| Formula | Space group | Case | Functional | Remark | Result |
|---|---|---|---|---|---|
| indium(III) antimonide | - | Ti interstitial, Δμ<sub>i</sub> = 0 for all elements, relative to the elemental phases | HSE06 | an unsure finite-size correction; a lower state may be missing; a hybrid suits this metal reservoir poorly; not checked against measurements | ΔH<sub>f</sub> (E<sub>F</sub> = E<sub>VBM</sub> + E<sub>g</sub>/2) 0.77 eV; defect charge state q (E<sub>F</sub> at midgap) 2 e; E<sub>f</sub>(q = +2, E<sub>F</sub> = E<sub>VBM</sub>) 0.41 eV; E<sub>f</sub>(q = +1, E<sub>F</sub> = E<sub>VBM</sub>) 0.68 eV |
| gaseous CFBr3 | - | name: tribromofluoromethane | B2GP-PLYP-D3(BJ)//ωB97X-D3(BJ) | - | vertical ionisation energy (VIE) 10.41 eV |
| gas-phase dissociative ionization e⁻ + NEt2 → NEt⁺ (rearranged) + C2H5 + 2 e⁻ | - | parent molecule: diethylaminyl radical | r²SCAN-D4//ωB97X-D3(BJ) | not checked against measurements | E<sub>th</sub> (thermochemical, 0 K) 9.78 eV |
| anatase TiO2 | I41/amd | Ca on Ti's site | DD-RSH-CAM | - | shortest Ca–O separation, defect charge +2 2.12 Å; Ca dopant offset from the lattice site at q = +2 0.04 Å; shortest Ca–O separation, defect charge +1 2.07 Å; Ca dopant offset from the lattice site at q = +1 0.23 Å; shortest Ca–O separation, defect charge -1 2.16 Å; Ca dopant offset from the lattice site at q = -1 0.07 Å |
| OH-terminated amorphous SiO<sub>2</sub> (4.1 OH nm⁻²) | - | reaction O-H* + MoO2Cl2 → O-MoO2Cl* + HCl at a full inhibitor layer of (3-aminopropyl)triethoxysilane (bound by APTES + H* → SiC7H18NO2* + C2H6O; 1.4 per nm²), A = 1.45 nm², P = 10 Pa | transition-state theory on ωB97M-V//r²SCAN+rVV10 | not checked against measurements; an unconfirmed saddle; one patch of a glass that a learned potential made; the slab has a lower form; with estimated vibrations | Arrhenius E<sub>a</sub> of the reaction from the adsorbed state at 400 °C 1.04 eV; log10[k(400 °C)/s⁻¹] for the adsorbed precursor state reacting 5.4; log k<sub>b</sub> (base 10, backward reaction, s⁻¹) at 400 °C 11.5; log10 of the reactive uptake coefficient at 400 °C -6.0 |
| (100) HfF<sub>4</sub> with one additional HfF<sub>4</sub> unit | - | reaction Hf* + 4 F* + 2 Sn(acac)2(g) → HfF2(acac)2(g) + 2 SnF(acac)(g) at the added Hf atom (originally bonded to 6 F), cell area 1.52 nm² | RPBE//r²SCAN+rVV10 | r2SCAN+rVV10 missed its lab check on which materials etch | overall ΔE per removed atom -1.07 eV |
| gas-phase addition of BCl<sub>3</sub> to MoO<sub>2</sub>F<sub>2</sub> to form MoO(BCl<sub>2</sub>O)ClF<sub>2</sub> | - | - | ωB97M-V//ωB97X-D3(BJ) | - | Eckart tunnelling factor κ at 100 °C for the highest TS 1; Eckart tunnelling factor κ at 200 °C for the highest TS 1; Eckart tunnelling factor κ at 300 °C for the highest TS 1; Eckart tunnelling factor κ at 400 °C for the highest TS 1 |
| adlayer of acac on Si-terminated IrSi(011) (axes b < a < c) | - | 1.57 nm² cell, acac: acetylacetonate | rev-vdW-DF2 | not checked against measurements | average formation energy per adsorbate at a coverage of 0.6 nm⁻², relative to gas-phase CH<sub>4</sub>, H<sub>2</sub>O and H<sub>2</sub> 3.46 eV; average formation energy per adsorbate at a coverage of 1.3 nm⁻², relative to gas-phase CH<sub>4</sub>, H<sub>2</sub>O and H<sub>2</sub> 3.43 eV; average formation energy per adsorbate at a coverage of 1.9 nm⁻², relative to gas-phase CH<sub>4</sub>, H<sub>2</sub>O and H<sub>2</sub> 3.48 eV; average formation energy per adsorbate at a coverage of 2.5 nm⁻², relative to gas-phase CH<sub>4</sub>, H<sub>2</sub>O and H<sub>2</sub> 3.55 eV; average formation energy per adsorbate at a coverage of 3.2 nm⁻², relative to gas-phase CH<sub>4</sub>, H<sub>2</sub>O and H<sub>2</sub> 3.99 eV; average formation energy per adsorbate at a coverage of 5.1 nm⁻², relative to gas-phase CH<sub>4</sub>, H<sub>2</sub>O and H<sub>2</sub> 4.74 eV |
| clean α-Al<sub>2</sub>O<sub>3</sub>(0001) surface | - | ligand transfer O* + BBr3 → O-BBr2* + Br*, which hands Br to a top Al atom (originally bonded to 3 O), cell area 1.37 nm² | RPBE//r²SCAN+rVV10 | not checked against measurements | activation barrier relative to the adsorbed state 0.06 eV; transition state energy with respect to the separated reactants 0.41 eV; barrier height for the reverse reaction 2.70 eV; overall energy barrier (largest energy rise from any state to any later state) 0.41 eV |
| the gas-phase dissociative electron attachment e⁻ + C4F10 → n-C4F9⁻ + F | - | parent molecule: decafluorobutane | B2GP-PLYP-D3(BJ)//ωB97X-D3(BJ) | not checked against measurements | E<sub>th</sub> (thermochemical, 0 K) 3.16 eV |
| two-atom system of uncharged Sb and Re in free space | - | lowest electronic state found, head-on collision, vs. center-of-mass energy | scalar-relativistic LDA | not checked against measurements; lacks spin-orbit coupling, which matters here | r<sub>min</sub> at 1 eV 1.907 Å; r<sub>min</sub> at 3 eV 1.849 Å; r<sub>min</sub> at 10 eV 1.716 Å; r<sub>min</sub> at 30 eV 1.520 Å; r<sub>min</sub> at 100 eV 1.244 Å |
| amorphous Si3N4 with 4.3 NH2 and 4.3 NH per nm² | - | surface Si atom (bonded to H and 3 N; 2.2 Å below the adsorbate-free surface's top heavy atom) beside reacted SiHMe3 (split into C3H9Si (on N) and H (on Si)), coverage 0.86 per nm² | r²SCAN ΔSCF on r²SCAN+rVV10 geometries | its lab check passed, but had no case like this; one small patch, and a learned potential made the glass; the surface is metastable, as it has a lower form; other products may be lower | Si 2p3/2 binding energy (referenced to the vacuum level of the adsorbate-free surface, calibrated to one measured line) 104.69 eV; Si 2p3/2 relative binding energy (substrate line set to zero) -0.54 eV; Si 2p3/2 XPS shift due to initial-state effects, measured from the substrate's own peak -0.61 eV; final-state component of the Si 2p3/2 CLS (referenced to the substrate line) 0.07 eV |
| gallium(III) nitride | #186 | interstitial Ni at the threading mixed (a+c) dislocation, 1/3⟨11-23⟩(1-100) slip system, dislocation line along [0001], lowest-energy core configuration found, 1 defect per 10.4 Å of dislocation length | r2SCAN | this method missed its lab check in Si; the core shifts or is rebuilt, so it depends on the defects' spacing; may not be converged with the cell's size | E<sub>b</sub> to the dislocation (q = +1, E<sub>b</sub> > 0 attractive) 4.36 eV; E<sub>b</sub> to the dislocation (q = +2, E<sub>b</sub> > 0 attractive) 4.24 eV; E<sub>b</sub> to the dislocation (q = 0, E<sub>b</sub> > 0 attractive) 4.54 eV |
| hydroxylated monoclinic ZrO2(-111), with 4.5 bridging OH per nm² | - | MoCl5 adsorbed on a full inhibitor layer of bis(dimethylamino)dimethylsilane (bound by SiMe2(NMe2)2 + H* → SiC4H12N* + C2H7N; 2.3 per nm²), less one molecule per cell,, 1.33 nm² cell, gas at 10 Pa | transition-state theory on r²SCAN+rVV10 | not checked against measurements; with estimated vibrations | log10 of the fractional coverage of physisorbed or chemisorbed intact molecules in equilibrium with the gas at 400 °C, not counting reactions 0.0 |
| D022 Al3Ti(112) with one adsorbed F atom per cell | - | periodic surface cell of 110 Å² | r2SCAN | not checked against measurements | k∥-conserving fraction of electron reflection 0.68; fraction of electrons reflected into a different band 0.31 |
| amorphous In-Zn oxide (In:Zn = 1:3) | - | O atom (bonded to 2 In and 2 Zn; 3.74 Å from the defect) at an O vacancy holding one H (charge +1; as H on metal; the missing O was bonded to 2 In and 2 Zn; nearest metals Zn at 1.8 Å, Zn at 2.3 Å, In at 2.5 Å, In at 2.6 Å and Zn at 2.8 Å) | LAK on r²SCAN geometries | such values missed their lab check; a learned potential made the glass | ¹⁷O quadrupole coupling constant (C_Q) -1.58 MHz |
| amorphous form of Ga<sub>2</sub>O<sub>3</sub> | - | O atom (bonded to 4 Ga at 1.95 to 2.22 Å), melt-quench model no. 3, without defects | r2SCAN | such values missed their lab check; a learned potential made the glass | ¹⁷O quadrupole coupling constant (C_Q) 4.51 MHz; quadrupolar asymmetry parameter η<sub>Q</sub> 0.59 |
| O-transfer step from adsorbed CH<sub>2</sub>CO to the Rh(111) surface, CH<sub>2</sub>CO* → CH<sub>2</sub>C* + O* | - | - | optB88-vdW//rev-vdW-DF2 | the same calculation in rev-vdW-DF2 missed its lab check | activation barrier relative to the adsorbed reactant 1.34 eV; E<sub>TS</sub> − E(gas-phase reactant) -0.37 eV |
| CH<sub>3</sub>C(C)CH(ads) on Ru(10-15) | - | - | optB88-vdW//rev-vdW-DF2 | the same calculation in rev-vdW-DF2 missed its lab check | E<sub>f</sub> (vs. CH<sub>4</sub>(g), H<sub>2</sub>(g)) 2.52 eV |
| IrH(PF<sub>3</sub>)<sub>3</sub>(ads) on Ir(111) | - | - | rev-vdW-DF2 | - | total net Bader charge summed over the adsorbate atoms 0.02 e; work-function difference between the surface with and without the adsorbate, one adsorbate per 1.61 nm² 0.01 eV; highest unscaled harmonic adsorbate frequency ω<sub>max</sub> 1533 1/cm |
| the gas-phase dissociative ionization e⁻ + RuH2 → RuH + H⁺ + 2 e⁻ | - | - | CCSD(T)//ωB97X-D3(BJ) | not checked against measurements | E<sub>th</sub> (thermochemical, 0 K) 16.22 eV |
| the fcc Al(111) / 8 O atoms per nm² / fcc Al(111) junction | - | listed from the bottom up, close-packed rows parallel, the two leads aligned | PBEsol | the same calculation in r2SCAN missed its lab check; an idealized interface | work of separation for the easiest cleavage plane 1.06 J m-2 |
| AlClF* → AlF* + Cl* on Al/Co-terminated CoAl(110) | - | - | RPBE//rev-vdW-DF2 | this method puts whole depositions too far uphill | ΔE of reaction with adsorbates at infinite separation -0.18 eV |
| LaF<sub>3</sub>(0001) slab | - | reaction La* + 3 F* + Ga(NMe2)3(g) → La vacancy + LaF2(NMe2)(g) + GaF(NMe2)2(g) at a top La atom (originally bonded to 9 F), cell area 1.33 nm² | rev-vdW-DF2//r²SCAN+rVV10 | r2SCAN+rVV10 missed its lab check on which materials etch | overall ΔE per removed atom 6.08 eV |